Calculated properties

the gas-phase dissociative ionization e⁻ + SH(OiPr) → SH + OiPr⁺ (rearranged) + 2 e⁻ by r2SCAN-D4//ωB97X-D3(BJ) (remark: not checked against measurements) → thermochemical threshold energy at 0 K 8.08 eV
aqueous-phase reaction between H2O2 and SiH2(OH)(SiH2OH) forming H2O and SiH2(OH)(OSiH2OH), non-ionized species at 1 mol·L⁻¹ in pure water, solvent not modeled explicitly by ωB97M-V/SMD//B3LYP-D4 (remark: checked against only a few measurements) → Gibbs energy of reaction at 25 °C -570.7 kJ/mol, electronic energy of reaction -589.8 kJ/mol
an isolated pair of neutral V and Cd atoms, lowest electronic state found by scalar-relativistic r2SCAN → highest occupied orbital energy (1.2 Å apart) -3.84 eV, highest occupied orbital energy (1.3 Å apart) -4.15 eV, highest occupied orbital energy (1.4 Å apart) -4.01 eV, highest occupied orbital energy (1.5 Å apart) -3.94 eV, highest occupied orbital energy (1.6 Å apart) -3.90 eV, highest occupied orbital energy (1.8 Å apart) -3.53 eV
TiI3 adsorbed on N/Ti-terminated TiN(100) by optB88-vdW//rev-vdW-DF2 (remark: the same calculation in rev-vdW-DF2 missed its lab check on binding energies) → harmonic free energy of adsorption at 10 Pa (200 °C) -2.19 eV, harmonic free energy of adsorption at 10 Pa (300 °C) -1.90 eV, harmonic free energy of adsorption at 10 Pa (400 °C) -1.61 eV
gas-phase dissociative electron attachment e⁻ + EtNH2 → CH2NH2 + CH3⁻, parent molecule: ethylamine by r2SCAN-D4//ωB97X-D3(BJ) (remark: not checked against measurements) → thermochemical threshold energy at 0 K 3.25 eV
LaCl3(10-10) surface, reaction La(py)* + 3 Cl* → La vacancy + LaCl3(py)(g) (py = pyridine) at a top La atom (originally bonded to 8 Cl), cell area 1.96 nm² by rev-vdW-DF2//r2SCAN+rVV10 (remark: not checked against measurements) → desorption energy of the etch product 4.38 eV
first intermediate in the aqueous cleavage of the Si-O bond of Si(OH)2-O in the ring Si(OH)2O(Si(OH)2O) (a cluster model of strained SiO2) by water, 3 further explicit waters, in pure water, associative path; at this point: adduct by B3LYP-D4/C-PCM → Si-O distance (bond to the leaving group) 1.700 Å
F-terminated Ge(111) (one F per surface Ge atom), etch step (*Ge)2GeF2 + HF(g) → (*Ge)GeF3 + *GeH (HF breaking the Ge-Ge back bond; once the site has reacted with 1 F2), in-plane cell area of 1.25 nm² by rev-vdW-DF2//r2SCAN+rVV10 (remark: not checked against measurements; an adsorbed atom starts beneath the surface; other bonds change too) → reaction energy (from the separated reactants to the product) 0.14 eV
polar Pca2₁ phase of Hf0.5Zr0.5O2 with 6.25 cat.% Al and compensating vacancies on 1.56% of O sites, (111) layer strained biaxially by -1%, random alloy modelled by a single Hf15Zr15Al2O63 SQS, no domain walls, long axis as 1 and polarization direction as 3, fluorite taken as the nonpolar reference by DFT (r2SCAN) (remark: not checked against measurements) → elastic constant C44 75 GPa, elastic constant C55 49 GPa, elastic constant C66 96 GPa
gaseous CoF4⁺, septet, cation of: cobalt tetrafluoride by r2SCAN-D4//ωB97X-D3(BJ) (remark: the triplet is spin-contaminated, so the true gap may differ much; a ground state's spin is unsure) → electronic energy of the triplet relative to the septet 0.21 eV
amorphous Si3N4 with 4.3 NH2 and 4.3 NH per 100 Å² of surface, reaction N-H* + WOCl4 → N-WOCl3* + HCl, 1.16 nm² slab cell, gas phase at 10 Pa by transition-state theory on HSE06-D3(BJ)//r2SCAN+rVV10 (remark: r2SCAN+rVV10 missed its lab check on sticking probabilities; includes a surface proton's move; its edge-sharing tetrahedra may be unusually reactive; one patch of a glass that a learned potential made; the saddle may be that of another motion; the slab has a lower form) → log10 of the net rate per site in s⁻¹, ignoring competing reactions (150 °C) -0.1, log10 of the net rate per site in s⁻¹, ignoring competing reactions (250 °C) 2.9, log10 of the net rate per site in s⁻¹, ignoring competing reactions (350 °C) 4.0, log10 of the net rate per site in s⁻¹, ignoring competing reactions (450 °C) 4.0
reaction C2H5* + O* → CH3CH* + OH* on the W(110) surface by harmonic transition-state theory on r2SCAN+rVV10//rev-vdW-DF2 (remark: the same calculation in rev-vdW-DF2 missed its lab check on barriers) → log10 of the forward rate constant in s⁻¹ (200 °C, per site at unit coverages) -1.0, log10 of the forward rate constant in s⁻¹ (300 °C, per site at unit coverages) 1.4, log10 of the forward rate constant in s⁻¹ (400 °C, per site at unit coverages) 3.2, log10 of the backward rate constant in s⁻¹ (300 °C, per site at unit coverages) 8.4
CaIn2Pt in Cmcm, r2SCAN-optimized geometry with lattice parameters a < c < b by DFT (r2SCAN) → product ρλ of resistivity and mean free path (constant mean free path, along a) 15.3 ×10⁻¹⁶ Ω m², product ρλ of resistivity and mean free path (constant mean free path, along b) 22.3 ×10⁻¹⁶ Ω m², product ρλ of resistivity and mean free path (constant mean free path, along c) 12.1 ×10⁻¹⁶ Ω m², product ρλ of resistivity and mean free path (constant mean free path, from the conductivity's mean over directions) 15.5 ×10⁻¹⁶ Ω m²
BN in F-43m, As on B's site by hybrid DFT (HSE06) → emission width at 300 K (hole capture at charge +1) 0.90 eV
bare, unpassivated NiSi(010) (space group No. 62, Pnma setting, b shortest), surface Ni atom (bonded to H and 4 Si, and to Si of the adsorbate; 0.2 Å above the adsorbate-free surface's top heavy atom; one of 2 alike) beside intact adsorbed trisilylamine, adsorbate coverage of 0.89 per nm² by PBEsol ΔSCF on r2SCAN+rVV10 geometries (remark: its lab check passed, but had no case like this; the thin slab distorts; the surface is metastable, as it has a lower form; partly dissociated, with a bond stretched by over 18%; its calibration, in a metal, may not carry over; at best metastable, as a reacted form is lower) → core-level Ni 2p3/2 binding energy (from the Fermi level, calibrated to one measured line) 853.67 eV
gallium zinc oxide (amorphous, 2 Ga per 1 Zn), O atom (neighbours Ga at 1.86 Å (which has 4 O), Ga at 1.93 Å (5 O), Ga at 1.99 Å (4 O); 2.18 Å from the defect) at an O vacancy holding one H (charge -1; as H on metal; the missing O was bonded to 3 Ga; nearest metals Ga at 1.9 Å, Ga at 1.9 Å, Ga at 2.3 Å, Zn at 3.2 Å and Ga at 3.3 Å) by r2SCAN ΔSCF (remark: not checked against measurements; a learned potential made the glass; metals trap two of the electrons, and in HSE06 such forms are almost never as stable as charge +1; without the cell's charged background, about 0.2 eV higher per unit of positive charge) → core-level O 1s binding-energy shift (relative to its element's mean in the defect-free film) 0.58 eV
4-atom Co cluster on α-cristobalite SiO2(101) at 4.9 F nm⁻², lowest-energy flat-lying configuration by r2SCAN+rVV10 (remark: the flat form isn't level) → shortest Co-Co distance within the cluster 2.23 Å, shortest distance to a surface O atom 1.96 Å, net Bader charge on the cluster 0.79 e, net Hirshfeld spin moment on the cluster 8.0 μB, adhesion energy against the free cluster frozen in this shape (positive if bound) 1.12 eV
Zn(C2H5)(acac)* → Zn(C2H5)* + acac* on Cu(111), acac: acetylacetonate by RPBE//rev-vdW-DF2 → energy of the transition state relative to the gas-phase reactant 0.82 eV
aqueous ionization of [Ru(C4H4O6)(H2O)4]⁺ to [Ru(C4H3O6)(H2O)3] and H⁺ accompanied by H2O loss, ligand, in any protonation state: L-tartrate by ωB97M-V/SMD//B3LYP-D4 with no outer waters and a literature proton hydration energy (remark: this method missed its lab check; the method's mean absolute error on like measurements is 4.1 log units) → pKa at 25 °C -4.3, standard Gibbs energy of reaction at 25 °C -24.5 kJ/mol
single Cu atom on suspended single-layer 1H-MoS2 with one V_S in the top face, transition-state structure for through-plane migration across the sheet by r2SCAN+rVV10 → deformation energy of the sheet 3.45 eV
gas-phase reaction AsBr3 + NH3 → AsBr2(NH2) + HBr by ωB97M-V//PBE0-D3(BJ) (remark: not checked against measurements) → reaction enthalpy at 298 K 43.3 kJ/mol, Gibbs energy of reaction at 298 K and 1 bar 40 kJ/mol, Gibbs energy of reaction at 500 K and 1 bar 37 kJ/mol, Gibbs energy of reaction at 700 K and 1 bar 33 kJ/mol
the gas-phase reaction SiH3(OEt) → SiH2 + EtOH by PBE0-D3(BJ) (remark: not checked against measurements; the saddle lies below the separated products) → activation enthalpy at 298 K (one step) 303.2 kJ/mol, activation entropy at 298 K and 1 bar (one step) 4 J/(mol K)
Si, pair made of a substitutional tin impurity and a silicon self-interstitial (Sn_Si–Si_i), charge +1, spin 1/2, about Cs symmetry, nucleus: Si with 4 Si at 2.35 to 2.44 Å and 1 Sn at 2.68 Å, 2.43 Å from the atom with the most spin, mean of 2 alike by hybrid DFT (HSE06) (remark: this charge is never the stable one; the isotropic part lacks core polarization) → principal ²⁹Si hyperfine value (smallest in size) -34.8 MHz, principal ²⁹Si hyperfine value (middle in size) -35.0 MHz, principal ²⁹Si hyperfine value (largest in size) -44.9 MHz
bare rutile SnO2(110), ordered monolayer of the thiol C4H10S (R-SH → RS* + H*, R = butyl, H* on a surface anion) by r2SCAN+rVV10 on rev-vdW-DF2 geometries (remark: not checked against measurements; sensitive to the slab's thickness; a small difference, which magnifies errors; at one density or more, the slab's gap closes, so charge may pass between its sides) → reaction energy per added molecule (on going from 3.11 to 4.66 per nm², negative if favourable) -0.6 eV